Calculated properties

the vapor-phase conversion of NbCl₅ and Si₂H₆ into NbHCl₄ and SiH₃SiH₂Cl by exchange of ligands was studied in transition-state theory with Eckart tunneling on ωB97M-V//ωB97X-D3(BJ) (remark: not checked against measurements), where its log10 P_rxn (per collision, T = 100 °C, high-pressure limit) equals -14.4, its log10 P_rxn (per collision, T = 200 °C, high-pressure limit) equals -12.4, its log10 P_rxn (per collision, T = 300 °C, high-pressure limit) equals -11.1 and its log10 P_rxn (per collision, T = 400 °C, high-pressure limit) equals -10.2. Within PBEsol ΔSCF on HSE06 geometries, an N atom (bonded to 2 Si at 1.66 to 1.68 Å with an angle of 88°; 0.0 Å from the defect's centre; 1.3 Å into the amorphous Si3N4 from the interface) at an N dangling bond (backed by two Si) (charge -1; 1.3 Å into the amorphous Si3N4 from the interface) in a stack of SiO₂/Si₃N₄ (model 2) (remark: atoms' shifts narrowly missed their lab check; one small model of the interface) is found to have a ΔEB(N 1s) referenced to the average line position inside the a-Si₃N₄ layer without the defect of -2.10 eV, an initial-state contribution to the N 1s core-level shift relative to the mean line position inside defect-free amorphous Si₃N₄ of -1.99 eV and a final-state relaxation component of the nitrogen 1s photoemission shift from the average line inside the amorphous Si₃N₄ before the defect is introduced of -0.11 eV. the decomposition CHCHCHCHCH* → CHCHCCHCH* + H* over Ni-terminated δ-Ni₂Si(100), indexed with b < a < c was studied in harmonic transition-state theory on rev-vdW-DF2 (remark: this method missed its lab check on barriers), where its log10(kf/s⁻¹) at 200 °C equals 5.1, its log10(kf/s⁻¹) at 300 °C equals 6.5, its log10(kf/s⁻¹) at 400 °C equals 7.5 and its log10 of the backward rate constant in site⁻¹ s⁻¹ at 300 °C and unit coverages equals 5.4. A random atom in a-InZnO (In:Zn = 5:1) (non-defective) was studied in LAK ΔSCF on r²SCAN geometries (remark: not checked against measurements; a learned potential made the glass), where its O 1s chemical shift with respect to the average O 1s binding energy in the defect-free film, highest of 16 sites equals 0.58 eV, its 1-sigma scatter of the oxygen 1s core-electron binding energy shift (ΔCEBE) across 16 sites equals 0.37 eV, its mean O 1s core-level binding-energy shift over the 6 sites bonded to 3 In (relative to the O mean in the defect-free film) equals -0.13 eV, its average O 1s BE shift for the 4 sites with 3 In and 1 Zn nearest neighbors (vs. the O mean in the defect-free film) equals 0.05 eV, its mean O 1s core-level binding-energy shift over the 5 sites bonded to 4 In (relative to the O mean in the defect-free film) equals 0.38 eV and its Zn 2p core-level shift (CLS) averaged over 4 sites and referenced to the mean Zn binding energy in the defect-free film equals 0.01 eV. Within PBEsol, O in the symmetric tilt Σ3(112)/[11̄0] GB of fcc Rh (one impurity atom per 0.71 nm²) (remark: the same calculation in r2SCAN missed its lab check) is found to have a segregation energy at the most stable site, relative to an interstitial site in bulk Rh (negative = favorable segregation) of -1.14 eV. Interstitial Ti in monoclinic HfO2 [P21/c] (net spin 0 μB at charge +4 and 1 μB at charge +3) was studied in HISS (remark: this method missed its lab check), where its (+4/+3) transition level above the valence band equals 2.42 eV and its (+4/+3) transition level below the conduction band equals 4.16 eV. The removal of one surface atom as InF3(g) on hydroxyl-covered (111) facet of bixbyite-structured In₂O₃ carrying 3.4 bridged OH groups per square nanometer, after taking up 2.3 HF per square nanometer (lateral cell area of 1.78 nm²) was studied in HSE06//r²SCAN+rVV10 (remark: not checked against measurements; a rebuilt layer, which a real surface needn't reach; an upper bound), where its energy of removal at the most favourable site found, using surface ligands where any are needed equals 5.96 eV. (Sc_Al, O_N) defect pair at the 180° domain wall parallel to (112̄0) in hexagonal wurtzite AlN (armchair polarity inversion boundary, defect pair with q = +1 at (0.333, 0.667, 0) and (-0.333, 0.333, 0) in nonpolar parent coordinates, areal pair density 1/(107 Å²)) was studied in r²SCAN+rVV10, where its minimum O bond length in the lower-energy domain equals 1.90 Å and its q_Bader(O) in the preferred domain equals -1.72 e. Within r²SCAN+rVV10//rev-vdW-DF2, the reaction Mo(PhEt)* → Mo(cyclo[C(CHCH3)CHCHCHCHCH])* + H* on Mo(111) (PhEt: ethylbenzene) (remark: this method puts whole depositions too far uphill) is found to have a reaction energy relative to isolated adsorbed species, without coadsorbate interactions of -0.28 eV. the gas-phase ion-pair formation e⁻ + SnH(OMe) → SnH⁺ + OCH3⁻ + e⁻ was studied in B2GP-PLYP-D3(BJ)//ωB97X-D3(BJ) (remark: not checked against measurements), where its Eth (thermochemical, 0 K) equals 9.09 eV. Within r²SCAN+rVV10, the reaction Mo(MeCp)(CO)2(NO) → Mo(MeCp)(CO)(NO)* + CO* (Mo(MeCp)(CO)2(NO) = dicarbonyl(methylcyclopentadienyl)(nitrosyl)molybdenum) on Cu(111) (clean surface) (lateral cell area: 0.88 nm²) (remark: this method missed its lab check on barriers; a lower path may exist; the saddle may be that of another motion) is found to have an energy barrier with respect to the adsorbed state of 0.70 eV and a TS energy relative to separated reactants of -0.58 eV. As measured, GaAs (F-43m) has a defect level below the conduction band of 0.07 eV (for Cu, single donor, interstitial). Cu at an interstitial site in gallium monoarsenide was studied in HSE06 + a hydrogenic model with r²SCAN's band mass (remark: a lower state may be missing; spin-orbit coupling matters here, and is left out; less sure for a partly filled d or f shell; this method missed its lab check), where its (+1/0) donor level above the valence band equals 1.36 eV and its (+1/0) donor level below the conduction band equals 0.00 eV. Within PBEsol, monoclinic (P21/c) ZrO2 with Ce on 6.25% of the cation sites, with the dopants filling adjacent cation planes in turn, normal to the polar phase's b axis (stress-free, Zr30Ce2O64 cell) (remark: not checked against measurements) is found to have a mean optical dielectric constant of 5.45. Within LDA, wurtzite ZnO with Mg on 50% of the cation sites ((0001) film at +3% biaxial strain, one quasi-random Zn24Mg24O48 cell, lowest unconstrained path found for polarization reversal in 48 formula units) (remark: not checked against measurements; its saddle is one of uniform reversal) is found to have a transition-state energy for polarization switching, relative to the initial polar state of 28.2 meV per formula unit. Within r2SCAN, an O atom (bonded to 3 Ga; 3.14 Å from the defect) at an O vacancy holding one H (charge +1; as H on metal; the missing O was bonded to 1 In and 2 Ga; nearest metals Ga at 1.9 Å, In at 2.5 Å, Ga at 2.9 Å, Ga at 2.9 Å and Ga at 3.3 Å) in a-InGaZnO (In:Ga:Zn = 1:4:1) (remark: not checked against measurements; a learned potential made the glass; without the cell's charged background, about 0.2 eV higher per unit of positive charge; with the core hole its sign may differ) is found to have an O 1s binding energy shift in the initial-state approximation, relative to the O mean in the pristine film of -0.48 eV and a ΔEB(O 1s, initial state) with respect to the same site in the defect-free cell of 0.28 eV. A Zr dopant on a Si site in beta-trisilicon tetranitride [P6₃/m] (total magnetic moment 0 μB for q = 0 and 1 μB for q = -1) was studied in DD-r²SCAN (remark: such values missed their lab check), where its vertical luminescence energy for conduction-band electron capture, initial defect charge 0 equals 1.09 eV, its vertical optical transition energy for electron ionization at q = -1 equals 2.88 eV, its vertical luminescence energy for valence-band hole capture, initial defect charge -1 equals 4.08 eV and its E_opt (vertical), hole photoionization to the valence band from charge 0 equals 5.86 eV. Within rev-vdW-DF2, SiH₄(ads) on the mixed Mo–Si termination of tetragonal MoSi₂(110) is found to have a shortest bond from adsorbate Si to surface Si of 2.48 Å, a smallest bond length between Si of the adsorbate and Mo of the surface of 2.85 Å, a smallest bond length between H of the adsorbate and Mo of the surface of 1.82 Å and a max. Si-H bond length (adsorbate) of 1.88 Å. The reaction C6H6N* + H2 → aniline + H* at a full inhibitor layer of aniline (bound by aniline + OH* → C6H6N* + H2O; 2.7 per nm²) on OH-terminated amorphous TiO₂ (4.1 OH nm⁻²) (1.46 nm² surface unit cell, gas-phase pressure of 10 Pa) was studied in transition-state theory on rev-vdW-DF2//r²SCAN+rVV10 (remark: r2SCAN+rVV10 missed its lab check on layers' densities and losses; one patch of a glass that a learned potential made), where its Ea(from adsorbed state, 250 °C) in the Arrhenius rate law equals 1.14 eV, its log10(k/s⁻¹) from the adsorbed state at 250 °C equals -0.5, its log10 of the reverse rate constant in s⁻¹ at 250 °C equals 7.5, its Arrhenius activation energy for desorption of the gaseous product at 250 °C equals 0.93 eV, its log10 of the first-order rate constant for desorption of the gaseous product in s⁻¹ at 250 °C equals 9.0 and its log10 of the reaction probability per surface collision at 250 °C equals -13.3. An O atom (bonded to 2 In and 1 Ga; 3.00 Å from the defect) at interstitial H (charge -1; as H on metal; nearest metals Zn at 1.6 Å, Zn at 2.6 Å, Ga at 2.7 Å, Zn at 3.1 Å and In at 3.1 Å) in low-density a-InGaZnO₄ (ρ = 5.24 g/cm³) was studied in r2SCAN (remark: such values missed their lab check; a learned potential made the glass; usually not the lowest form at this charge), where its ¹⁷O quadrupole coupling C_Q (eQV_zz/h) equals 5.50 MHz and its η (EFG) equals 0.41. Within transition-state theory on r²SCAN+rVV10, the reaction Cl* + SiHCl3 → H* + SiCl4 on dimerized (100) face of Si₀.₅Ge₀.₅ (2×1 reconstruction, every dimer atom singly Cl-terminated) (1.22 nm² surface unit cell, gas-phase pressure of 10 Pa) (remark: this method missed its lab check on sticking probabilities; one random arrangement of the alloy) is found to have a log10(r_net / s⁻¹) per site at 150 °C, competing reactions neglected of -18.4, a log10(r_net / s⁻¹) per site at 250 °C, competing reactions neglected of -14.9, a log10(r_net / s⁻¹) per site at 350 °C, competing reactions neglected of -12.6 and a log10(r_net / s⁻¹) per site at 450 °C, competing reactions neglected of -10.8. Within DD-r²SCAN, a vacancy on the O sublattice in β-gallium sesquioxide (at the O site with 3 Ga neighbors (average distance 1.91 Å), spin moment 0 μB in the +2 charge state and 1 μB in the +1 charge state, with the +2 charge state in a metastable structure) (remark: one charge is never the lowest (negative U); one vibration describes it poorly; such values missed their lab check) is found to have a Huang–Rhys factor in charge state +2, starting from the geometry of charge state +1 of 100, an effective phonon frequency ħΩ for charge state +2 in the +2/+1 configuration coordinate diagram of 16 meV and an effective phonon frequency ħΩ for charge state +1 in the +2/+1 configuration coordinate diagram of 23 meV. CH₄ on Si-terminated C54-TiSi₂(111) was studied in detailed balance with unit sticking on r²SCAN+rVV10//rev-vdW-DF2 (remark: the same calculation in rev-vdW-DF2 missed its lab check on binding energies), where its log10(kd/s⁻¹) for desorption at 200 °C equals 11.3, its log10(kd/s⁻¹) for desorption at 300 °C equals 11.4 and its log10(kd/s⁻¹) for desorption at 400 °C equals 11.4. Within rev-vdW-DF2, the reaction Ru(EtCp)2* → Ru(EtCp)* + (EtCp)* on Ru(0001) precovered with 1.3 (EtCp) per nm² (simulation cell of 1.59 nm² in the surface plane) (remark: this method missed its lab check on clean surfaces' barriers; DFT didn't follow the whole path) is found to have an activation barrier relative to the adsorbed reactant of 1.47 eV and an apparent activation barrier, referenced to the gas-phase reactant of 0.33 eV. the homogeneous gas-phase protolytic reaction between TiBr₄ and CH₃OH producing Ti(CH₃O)Br₃ and HBr was studied in ωB97X-D3(BJ), where its ΔS of reaction at 1 bar and 298 K equals 14.5 J/(mol K) and its zero-point energy correction to the reaction enthalpy equals -11.5 kJ mol⁻¹.